crystal & space group & system & method & result \\
\hline
monoclinic YSeO$_4$F & C2/m, no. 12 & at 300 K & DFT-r2SCAN & Λ$_{median}$ of heat-carrying phonons 12 nm; median τ of heat-carrying phonons 3.6 ps \\
tetragonal strontium gallium tantalate (Sr$_2$GaTaO$_6$) & I4/m, no. 87 & at 300 K & DFT-r2SCAN & Λ$_{median}$ of heat-carrying phonons 2.2 nm; median τ of heat-carrying phonons 0.78 ps \\
filled skutterudite Fe$_4$CeP$_{12}$ & - & at 600 K & DFT-r2SCAN & Λ$_{median}$ of heat-carrying phonons 19 nm; median group velocity of heat-carrying phonons 3.5 km s⁻¹; median τ of heat-carrying phonons 5.9 ps \\
hexagonal Ga$_2$P$_3$O$_9$F$_3$ & P6$_3$/m, no. 176 & at 300 K & DFT-r2SCAN & Λ$_{median}$ of heat-carrying phonons 14 nm; median τ of heat-carrying phonons 5.1 ps \\
thenardite (disodium sulfate) & Fddd, no. 70 & at 300 K & DFT-r2SCAN & Λ$_{median}$ of heat-carrying phonons 6.5 nm; median group velocity of heat-carrying phonons 2.5 km s⁻¹; median τ of heat-carrying phonons 2.5 ps \\
cubic lanthanum gallium garnet (La$_3$Ga$_5$O$_{12}$) & Ia-3d, no. 230 & at 300 K & DFT-r2SCAN & Λ$_{median}$ of heat-carrying phonons 210 nm; median group velocity of heat-carrying phonons 3.3 km s⁻¹; median τ of heat-carrying phonons 41 ps \\